First-principles data

a bilayer of α-In2Se3-type In2Te3 (fourfold side down) midway between AbBcA BaAcB and AbBcA CbBaC stacking (atomic planes listed from the bottom, A/B/C for anions and a/b/c for cations) was studied in rev-vdW-DF2 (remark: not checked against measurements; rough, as the gap is nearly or fully closed; a layer's own planes slip at some shifts, so it may keep its form only by symmetry; sensitive to the choice of valence shells), where its ΔE relative to AbBcA BaAcB stacking equals 26.31 meV per unit cell and its interlayer spacing d (between the facing atomic planes) equals 3.298 Å.